Computed values

| formula | symmetry | case | theory | remark | result |
|---|---|---|---|---|---|
| HfN | Fm3̄m | oxygen trapped by the hafnium vacancy, O coordination: 3 Hf + 4 N, incl. E_f(V_Hf) vs. elemental Hf, O source: H₂O, H₂ released | RPBE on rescaled r2SCAN geometries | not checked against measurements; a site further from the vacancy may bind it more | solution energy E_sol excluding zero-point energy 3.12 eV; solution energy including r2SCAN zero-point energy 2.94 eV |
| WN | Pm3̄m | Al_W, rich limits from the elemental reference phases or the onset of spontaneous vacancy formation, neglecting secondary compound phases | PBEsol on r2SCAN geometries | not checked against measurements | solution energy of Al under W-rich conditions, relative to bulk Al 0.75 eV; solution energy of Al under N-rich conditions, relative to bulk Al -0.34 eV |
| WC | P6̄m2 | hydrogen trapped by the tungsten vacancy, H neighboring 1 C, incl. W vacancy formation, μ_H from H₂(g), μ_W from pure W | r²SCAN | not checked against measurements | solution energy E_sol excluding zero-point energy 6.13 eV; solution energy E_sol including zero-point energy 6.25 eV |
| TaN | P6̄m2 | Ruᵢ | optB86b-vdW on r2SCAN geometries | not checked against measurements | heat of solution of Ru from bulk ruthenium 11.25 eV |
| normal-density amorphous SiO₂ generated by bond switching | - | one CO2 molecule, at the minimum-energy site of one simulation cell, centre 3.04 Å from the closest atom of the guest-free glass, closest contact C···O = 3.04 Å | rev-vdW-DF2 on r2SCAN+rVV10 geometries | not checked against measurements; the glass is a bond-switching model | energy of solution from the gas phase (negative if energetically favourable) -0.48 eV |
| a-SiO₂ of ordinary density, built by bond switching, containing one interstitial Al atom | - | q = +3, midgap Fermi level, mean over the most stable site in each supercell | HSE06 on r2SCAN geometries | not checked against measurements; the glass is a bond-switching model | solution energy relative to an isolated Al atom -0.07 eV |
| interstitial Al in amorphous La₂Si₂O₇ | - | q = +1, midgap Fermi level, mean over the most stable site in each supercell | r2SCAN+rVV10 on r2SCAN geometries | not checked against measurements; a learned potential made the glass | formation energy with μ_Al = E(bulk Al) -0.89 eV; solution energy relative to an isolated Al atom -4.63 eV |
| a-SiOCN (11 at.% H, Si₄₀O₄₀N₁₈C₁₀H₁₄ supercell) | - | one triplet O2 molecule, at the minimum-energy site of one simulation cell, centre 2.8 Å from the closest atom of the guest-free glass, closest contact O···H = 2.66 Å | r2SCAN+rVV10 | not checked against measurements; the glass is a bond-switching model; the search can miss sites where the gas takes an electron or reacts | energy of solution from the gas phase (negative if energetically favourable) -0.31 eV; ZPE term in the dissolution energy 0.02 eV |
| TaC | Fm3̄m | oxygen trapped by the tantalum vacancy, O with 5 NN Ta, host C off-site, incl. E_f(V_Ta) relative to pure Ta, O uptake from H₂O giving off H₂ | r2SCAN+rVV10 on rescaled r2SCAN geometries | not checked against measurements | solution energy E_sol excluding zero-point energy 5.06 eV; solution energy including r2SCAN zero-point energy 4.82 eV |
| MoSi₂ | I4/mmm | Pt_Si | optB86b-vdW on r2SCAN geometries | not checked against measurements; may not be converged with the cell's size | heat of solution of platinum (references: bulk Pt and bulk Si) 2.10 eV |
| TiAl | P4/mmm | fluorine trapped by the titanium vacancy, F adjacent to 4 Ti, after one lattice Al hops into the Ti vacancy, counting the cost of creating the vacancy, HF as F source with H₂ evolved, pure Ti as sink for the removed atom | r²SCAN | not checked against measurements; run without spin, though r2SCAN would give the crystal moments | solution energy E_sol excluding zero-point energy 1.77 eV; solution energy E_sol including zero-point energy 1.71 eV |
| CoSi | P2₁3 | carbon trapped by the silicon vacancy, C coordinated by 7 Co, vacancy formation energy included, C from CH₄ releasing H₂, removed Si referenced to elemental Si | r2SCAN+rVV10 on rescaled r2SCAN geometries | not checked against measurements | solution energy E_sol excluding zero-point energy 5.33 eV; solution energy including r2SCAN zero-point energy 4.73 eV |
| FSG (SiOF) with 7 at.% F (modeled as Si₃₆F₈O₆₈) | - | one H2O molecule, at the minimum-energy site of one simulation cell, centre 2.64 Å from the closest atom of the guest-free glass, closest contact H···O = 1.91 Å | r2SCAN+rVV10 | not checked against measurements; the glass is a bond-switching model | energy of solution from the gas phase (negative if energetically favourable) -0.54 eV; ZPE term in the dissolution energy 0.10 eV |
| an extra Cu atom in amorphous Ta3N5 | - | charge +2, Fermi level at mid-gap, mean over cells' lowest sites | r²SCAN | not checked against measurements; a learned potential made the glass | formation energy with μ_Cu = E(bulk Cu) -0.11 eV; solution energy relative to an isolated Cu atom -4.00 eV |
| TiSi2 | Fddd | La on Ti's site, rich limits set by the pure elements or spontaneous vacancies, ignoring other compounds | PBEsol on r2SCAN geometries | not checked against measurements | solution energy of La under Ti-rich conditions, relative to bulk La 4.58 eV; solution energy of La under Si-rich conditions, relative to bulk La 2.57 eV |
| amorphous sp²-bonded BN | - | one Cl2 molecule, at one cell's lowest site, centred 3.2 Å from the nearest atom of the undisturbed glass, closest contact Cl to N 2.85 Å | r2SCAN+rVV10 | not checked against measurements; the glass is a bond-switching model; for the intact gas, which may also react with the glass | energy of solution from the gas phase (negative if energetically favourable) -0.85 eV; ZPE term in the dissolution energy 0.02 eV |
| an extra Al atom in amorphous Si2N2O | - | charge 0, mean over cells' lowest sites | PBEsol on r2SCAN geometries | not checked against measurements; a learned potential made the glass; charge or spin leaves the guest in some cells; the guest binds to a flaw of the glass in some cells; the glass settled further in some cells; this method may prefer other sites | formation energy with μ_Al = E(bulk Al) 0.27 eV; solution energy relative to an isolated Al atom -3.54 eV |
| CoSi₂ | Fm3̄m | Li_Si, rich limits from the elemental reference phases or the onset of spontaneous vacancy formation, neglecting secondary compound phases | r²SCAN | not checked against measurements | solution energy of Li under Co-rich conditions, relative to bulk Li 0.99 eV; solution energy of Li under Si-rich conditions, relative to bulk Li 1.60 eV |
| interstitial V in amorphous Ru₅₀Ta₅₀ | - | largest-void insertion with ionic relaxation, mean of the per-site values | PBEsol on r2SCAN geometries | not checked against measurements; a learned potential made the glass | formation energy with μ_V = E(bulk V) 0.22 eV; saddle-point solution energy of the lowest-barrier hop vs. bulk V 1.52 eV |
| interstitial Ge in organosilicate glass (SiCOH) with a CH3/Si ratio of 2/3 | - | q = +2, midgap Fermi level, mean over the most stable site in each supercell | r2SCAN+rVV10 on r2SCAN geometries | not checked against measurements; the glass is a bond-switching model | formation energy with μ_Ge = E(bulk Ge) 4.54 eV; solution energy relative to an isolated Ge atom 0.48 eV |
| extra Al atom in H-free amorphous silicon oxycarbide with 9% C | - | q = 0, ensemble mean over amorphous models, lowest-energy site in each | PBEsol on r2SCAN geometries | not checked against measurements; the glass is a bond-switching model | formation energy with μ_Al = E(bulk Al) 0.98 eV; solution energy relative to an isolated Al atom -2.83 eV |
| TiN | Fm3̄m | Ag_Ti | r²SCAN | not checked against measurements | heat of solution of silver (references: bulk Ag and bulk Ti) 6.69 eV |
| added Ga atom in a-SiCN:H (H content 39 at.%) | - | q = +3, midgap Fermi level, mean over the most stable site in each supercell | HSE06 on r2SCAN geometries | not checked against measurements; the glass is a bond-switching model; the glass settled further in some cells | solution energy relative to an isolated Ga atom 3.24 eV |
| interstitial Na in amorphous ZrSiO₄ | - | q = +1, midgap Fermi level, mean over the most stable site in each supercell | r²SCAN | not checked against measurements; a learned potential made the glass | formation energy with μ_Na = E(bulk Na) -2.83 eV; solution energy relative to an isolated Na atom -3.90 eV |
| amorphous HfSiO4 | - | one N2 molecule, at one cell's lowest site, centred 2.74 Å from the nearest atom of the undisturbed glass, closest contact N to O 2.69 Å | r2SCAN+rVV10 | not checked against measurements; a learned potential made the glass | energy of solution from the gas phase (negative if energetically favourable) -0.04 eV; ZPE term in the dissolution energy 0.04 eV |
| organosilicate glass (SiCOH) with 25% of its bridges as Si-CH₂-Si (Si₃₂C₁₆O₄₈H₃₂ model) | - | one Xe atom, at the minimum-energy site of one simulation cell, centre 2.97 Å from the closest atom of the guest-free glass, closest contact Xe···H = 3.07 Å | r2SCAN on r2SCAN+rVV10 geometries | not checked against measurements; the glass is a bond-switching model | energy of solution from the gas phase (negative if energetically favourable) -0.06 eV |
| interstitial Al in amorphous Ga₂O₃ | - | q = +3, midgap Fermi level, mean over the most stable site in each supercell | HSE06 on r2SCAN geometries | not checked against measurements; a learned potential made the glass | solution energy relative to an isolated Al atom -10.33 eV |
| RhSi | Pnma | N trapped at a vacancy of Rh, N next to 3 Si and 1 Rh, including the vacancy's formation, N taken from NH3 with release of H2, removed Rh referred to the pure element | PBEsol on rescaled r2SCAN geometries | not checked against measurements | solution energy E_sol excluding zero-point energy 3.99 eV; solution energy including r2SCAN zero-point energy 3.59 eV |
| an extra Cu atom in amorphous La2Si2O7 | - | charge +1, Fermi level at mid-gap, mean over cells' lowest sites | r²SCAN | not checked against measurements; a learned potential made the glass; the glass settled further in some cells | formation energy with μ_Cu = E(bulk Cu) 0.74 eV; solution energy relative to an isolated Cu atom -3.16 eV |
| PtAl₂ | Fm3̄m | fluorine trapped by the aluminum vacancy, F with 2 Al neighbors, one Pt vacates its site to form the antisite Pt_Al, incl. vacancy formation, μ_F from F₂(g), μ_Al from pure Al | PBEsol on rescaled r2SCAN geometries | not checked against measurements | solution energy E_sol excluding zero-point energy -0.18 eV; solution energy including r2SCAN zero-point energy -0.16 eV |
| Co | Fm3̄m | Oᵢ, FM, lowest-energy site, O coordinated by 6 Co, relative to O₂ gas | PBEsol on rescaled RPBE geometries | the same calculation in RPBE missed its lab check on heats of solution | solution energy E_sol excluding zero-point energy -0.42 eV; solution energy including RPBE zero-point energy -0.39 eV |
| TiAl₃ | I4/mmm | Mg_Ti | RPBE on r2SCAN geometries | not checked against measurements | heat of solution of magnesium (references: bulk Mg and bulk Ti) 1.98 eV |